Calculated properties

Crystal; Symmetry; System; Theory; Remark; Result
otherwise clean Si(001)-(2×1) with all first-layer atoms being Ge; -; "reaction GeH2* → GeH* + H* (decomposition of an adsorbed fragment; the group's H moves to a surface Ge atom that is bonded to its site) bridging neighbouring atoms of two dimers in one row (Ge and Ge), 2.36 nm² supercell"; HSE06-D3(BJ)//r2SCAN+rVV10; "not checked against measurements; the reference surface relaxed to a lower form"; "Δ_rE 0.02 eV; reaction energy to the product, at the best site found -0.57 eV"
reaction Mo((CH3)3CN)2(N(CH3)2)2(g) + 2 NH3(g) → Mo(s) + 3 HN(CH3)2(g) + 3 CH3NCH2(g); -; -; rev-vdW-DF2; this method missed its lab check, putting depositions too far uphill; "reaction energy (electronic) 4.48 eV; Gibbs reaction energy at 200 °C, all gases at 1 bar each 1.85 eV; Gibbs reaction energy at 300 °C, all gases at 1 bar each 1.35 eV; Gibbs reaction energy at 400 °C, all gases at 1 bar each 0.86 eV"
indium gallium zinc oxide; R3m; substitutional Sb impurity at the Zn site, orientationally averaged, ordered configuration, 1×10²⁰ cm⁻³ defects in the +1 charge state, without scattering by free carriers; HSE06 (partly with r2SCAN force constants) + T-matrix and Boltzmann transport; "the same calculation in r2SCAN missed its lab check on dopants that give free carriers; the defect's scattering is probably a little low; the real, disordered material conducts heat much less well"; lattice thermal conductivity κ_L at room temperature including only the force-constant perturbation of the defect 13.1 W/m·K
baddeleyite-type hafnium oxide; -; substitutional Ta impurity at the Hf site, charge -1, spin 1, about C1 symmetry, nucleus: O with 3 Hf at 2.12 to 2.21 Å and 1 Ta at 2.24 Å, 2.24 Å from the atom with the most spin; DD-PBE0 on HSE06 geometries; -; "isotropic ¹⁷O HFCC 1.91 MHz; b(¹⁷O) in A∥ = a + 2b 1.17 MHz; e²qQ/h for ¹⁷O -1.22 MHz; net spin within the atom's Voronoi cell 0.054 electrons"
dissociative electron ionisation of an isolated CHF3 molecule giving neutral CF3, H⁺ and 2 outgoing electrons; -; -; r2SCAN-D4//ωB97X-D3(BJ); -; 0 K thermochemical threshold energy 17.87 eV
boron nitride; F-43m; interstitial Li atom at a coherent twin interface on the (111) plane, twinned by rotation, not reflection, net charge +1; HSE06 on r2SCAN geometries; not checked against measurements; minimum segregation energy over sites in the planar fault, for the side of the polar fault on which the defect has the lower energy, negative if bound to the fault -0.630 eV
single H trapped at an O vacancy in amorphous In–Ga–O with an In:Ga cation ratio of 1:1; -; local environment 2 In + 1 Ga, mean of 3 sites, E_F at the CB minimum, energy references ½O2 and ½H2; hybrid DFT (HSE06); "a learned potential made the glass; not checked against measurements; some of its traps are shallow in r2SCAN, and may ionise in a larger cell"; formation energy at charge -1 4.78 eV
aqueous hydrolysis of the Si-N bond of SiF3-NHSiH3 (Si3N4 cluster model) assisted by F⁻; -; 3 extra explicit H2O, [etchant] = 1 M, associative alternative to the lowest pathway found; ωB97M-V/SMD//B3LYP-D4; "this method missed its lab check; ωB97M-V's Si-N barriers are far below those from measured etch rates"; maximum Gibbs energy rise from the reactants or any minimum to a later transition state at 25 °C 24.0 kJ/mol
gas-phase dissociation ZrCl2(NMe2)⁺ → ZrCl(NMe2)⁺ + Cl; -; -; ωB97M-V//ωB97X-D3(BJ); not checked against measurements; ΔE of dissociation at 0 K 4.80 eV
gaseous ZnFI; -; name: fluoroiodozinc; ωB97M-V without VV10//ωB97X-D3(BJ); -; dipole moment μ 1.44 D
gaseous SiCl; -; name: chlorosilylidyne radical; PBE0-D3(BJ)//ωB97X-D3(BJ); -; AIE 7.45 eV
cleavage of the Si–Si bond in the Si cluster model Si(SiH3)(OH)F-SiH3 by aqueous HF2⁻; -; with 3 extra explicit water molecules and 1 M etchant, via an associative route; r2SCAN-D4/SMD//B3LYP-D4; this method missed its lab check; ΔG_PC relative to isolated reactants (T = 25 °C) -123.6 kJ/mol
Si(100)-(2×1) surface with two Cl per dimer (one on each atom) versus an amorphous SiO2 surface with 4.1 OH sites per nm²; -; initial uptake of GeCl4 with no inhibitor, p_precursor = 10 Pa; transition-state theory on optB88-vdW//r2SCAN+rVV10 (no better than guessing on published processes); "r2SCAN+rVV10 missed its lab check on sticking probabilities; first steps on ideal surfaces, not a film's selectivity; one patch of a glass that a learned potential made; the limits are for a further step that takes 1 s or no time; the reference surface relaxed to a lower form; the slab has a lower form; this approach missed its lab check on selectivity; uptake on Cl-terminated Si may be too high; uptake on SiO2 may be too high"; "lower bound on log10 of the ratio of the uptake rate on Cl-terminated Si to that on SiO2 at 400 °C -17.7; lower bound on log10 of the ratio of the uptake rate on Cl-terminated Si to that on SiO2 at 500 °C -17.0; lower bound on log10 of the ratio of the uptake rate on Cl-terminated Si to that on SiO2 at 600 °C -16.5; upper bound on log10 of the ratio of the uptake rate on Cl-terminated Si to that on SiO2 at 400 °C -8.1; upper bound on log10 of the ratio of the uptake rate on Cl-terminated Si to that on SiO2 at 500 °C -7.0; upper bound on log10 of the ratio of the uptake rate on Cl-terminated Si to that on SiO2 at 600 °C -6.1"
BaF2(111) slab; -; reaction BaI* + F* → Ba vacancy + BaFI(g) at a top Ba atom (originally bonded to 7 F), 1.48 nm² supercell; ωB97M-V//r2SCAN+rVV10; not checked against measurements; energy change on desorption of the etch product 6.12 eV
amorphous In-Ga-Zn oxide (In:Ga:Zn = 1:3:6); -; "Ga atom (bonded to 4 O; 3.81 Å from the defect) at an O vacancy (charge 0; the missing O was bonded to 1 Ga and 3 Zn; nearest metals Zn at 1.5 Å, Ga at 1.5 Å, Zn at 2.0 Å, Zn at 2.3 Å and Zn at 3.4 Å)"; DFT (r2SCAN); "such values missed their lab check; a learned potential made the glass"; "quadrupole interaction constant C_Q of the ⁷¹Ga nucleus 16.3 MHz; electric field gradient asymmetry parameter 0.28"
4-layer stack of H-MoTe2 in AbA BcB AbA BcB stacking; -; site order bottom to top, uppercase = anion, symmetric double-gate doping, T_el = 300 K, fixed ions; DFT-LDA; not checked against measurements; "p_1/p_tot (layers numbered from the bottom) at hole doping p_tot = 3×10¹³ cm⁻² 0.20; p_2/p_tot (layers numbered from the bottom) at hole doping p_tot = 3×10¹³ cm⁻² 0.30; p_3/p_tot (layers numbered from the bottom) at hole doping p_tot = 3×10¹³ cm⁻² 0.23; p_4/p_tot (layers numbered from the bottom) at hole doping p_tot = 3×10¹³ cm⁻² 0.27; p_1/p_tot (layers numbered from the bottom) at hole doping p_tot = 1×10¹³ cm⁻² 0.16; p_2/p_tot (layers numbered from the bottom) at hole doping p_tot = 1×10¹³ cm⁻² 0.34"
gas-phase reaction TaF5 → TaF4 + F; -; -; PBE0-D3(BJ); -; "BDE at 298 K 565.1 kJ/mol; molar reaction entropy Δ_rS_m at 298 K and 1 bar 149 J/(mol K)"
Sn_Ga + H near the interface of amorphous Al2O3 on amorphous InGaZnO4; -; 0.6 Å into the a-InGaZnO4 from interface 1; hybrid DFT (HSE06); "one site in one model; not checked against measurements"; "energy required to remove the H atom to a free atom, with the Fermi level at the VBM of amorphous InGaZnO4 5.56 eV; H binding energy with E_F at midgap of a-InGaZnO4 (free-atom reference, positive = bound) 4.25 eV; energy required to remove the H atom to a free atom, with the Fermi level at the CBM of amorphous InGaZnO4 2.93 eV"
gaseous AlF3(PMe3); -; -; PBE0-D3(BJ); -; "Al-F bond length (central atom to ligand) 1.662 Å; Al-P bond length (central atom to ligand) 2.419 Å; IAO atomic charge at the Al center 1.48 e; QTAIM atomic charge q(Al) at the central atom 2.53 e"
zinc oxide; -; oxygen monovacancy (V_O), 1E20 defects/cc, defect charge +2, free-carrier scattering off; r2SCAN + T-matrix and Boltzmann transport; "this method missed its lab check on dopants that give free carriers; the defect's scattering is probably a little low; a lower structure may have been missed; this charge state may not be the stable one"; "κ_L (⊥ c, 300 K) 26.4 W/m·K; κ_L ∥ c at room temperature 29.3 W/m·K"
amorphous In-Zn oxide (In:Zn = 1:3); -; "Zn atom (neighbours O at 1.89, 1.90, 2.11 and 2.26 Å; nearest metal Zn at 2.85 Å; 3.63 Å from the defect) at interstitial H (charge +1; as a hydroxyl; nearest metals Zn at 2.1 Å, Zn at 2.4 Å, In at 2.6 Å, In at 2.7 Å and Zn at 2.7 Å)"; LAK ΔSCF on r2SCAN geometries; "not checked against measurements; a learned potential made the glass; includes a lasting rearrangement of the glass; without the cell's charged background, about 0.2 eV higher per unit of positive charge"; E_B(Zn 2p) − ⟨E_B(Zn 2p, defect-free film)⟩ 0.66 eV
the gas-phase ion-pair formation e⁻ + GaF(OH)2 → GaF(OH)⁺ + OH⁻ + e⁻; -; -; B2GP-PLYP-D3(BJ)//ωB97X-D3(BJ); not checked against measurements; 0 K thermochemical threshold energy 11.02 eV
(Sc, Li) co-doped anatase TiO2 (1 Sc_Ti + 1 Li_i in 8 f.u.); -; fully optimized lattice, most stable atomic arrangement found; r2SCAN+rVV10; "this method missed its lab check; these methods wrongly put other TiO2 phases below rutile"; total energy with respect to the rutile phase -30.8 meV per formula unit
aqueous [Zn(C3H3O4)(H2O)5]⁺; -; "octahedral, singlet, ligand bound by 1 carboxyl O, protonated at carboxyl O; ligand, in any protonation state: malonate"; B3LYP-D4/C-PCM with no outer waters; -; "O–H bond length of the H with the most positive partial charge 0.971 Å; ZPVE 496.8 kJ/mol; Zn coordination number 6"
gas-phase dissociative electron attachment e⁻ + ZnMe(nBu) → ZnMe + nBu⁻; -; -; r2SCAN-D4//ωB97X-D3(BJ); not checked against measurements; 0 K thermochemical threshold energy 2.89 eV
Sn-doped antipolar o-HfO2 (Pbca) with Sn on 3.12% of cation sites and 1.56% of O sites vacant without charge compensation; -; fully relaxed, single Hf31SnO63 SQS; DFT (r2SCAN); not checked against measurements; total energy difference with respect to the polar Pca2_1 polymorph -10.0 meV per formula unit
pristine Ru(0001); -; ordered monolayer of the carboxylic acid C9H18O2 (R-COOH → RCOO* + ½ H2, R = octyl); BEEF-vdW on rev-vdW-DF2 geometries; this kind of calculation missed its lab check; surface coverage that minimizes the energy per molecule (out of 3.97, 4.54 and 5.29) 4.54 molecules/nm²
gas-phase dissociative electron attachment e⁻ + Rh(thd)(CO) → Rh(CO)⁻ + thd; -; thd: 2,2,6,6-tetramethyl-3,5-heptanedionato; r2SCAN-D4//ωB97X-D3(BJ); not checked against measurements; 0 K thermochemical threshold energy 2.37 eV
breakup of surface-bound CH3CH(CH3)O into surface-bound CH3C(CH3)O and H fragments on (021)-oriented, Si-terminated C49 TiSi2 (crystal axes chosen so that a < c < b); -; -; optB88-vdW//rev-vdW-DF2; "not checked against measurements; the surface itself rearranges"; reaction energy at infinite separation of the adsorbed species 0.53 eV
Y/1T-HfSe2 monolayer with one upper-face Se monovacancy (one Y atom, no substrate); -; -; HSE06+rVV10 on r2SCAN+rVV10 geometries; "not checked against measurements; may not be converged; assumes that the spin changes freely"; "top-to-bottom penetration barrier (E_b) from the as-landed adsorbed state 2.31 eV; through-sheet diffusion barrier from below, starting at the landing site 1.95 eV"
SiC (polytype 3C, space group F-43m, dopant Sb, C-site dopant occupancy 3.7%, concentration 1.8×10²¹ cm⁻³); -; neutral dopants on a regular lattice, r2SCAN cell of the dopant-free crystal, SOC off; HSE06 on r2SCAN geometries; this method missed its lab check; "calculated band gap change of the undoped host at the same electron concentration in a jellium background -0.076 eV; optical effective mass m*_opt of the dopant-free host with as many extra electrons and a uniform neutralizing background 0.363 m₀; unscreened ω_p of the jellium-compensated pristine host at equal electron concentration 2.61 eV"
the Nb adatom on Al/Nb-terminated D022 Al3Nb(112); -; ideal cut; DFT (PBEsol); "the same calculation in r2SCAN missed its lab check on pure metals' adatoms; its lowest form is Nb on Al's site plus Al adatom; a lower path may exist; uses lower magnetic states in which it wasn't relaxed"; saddle-point energy for hopping across [11-1], referenced to the unreconstructed defect 0.71 eV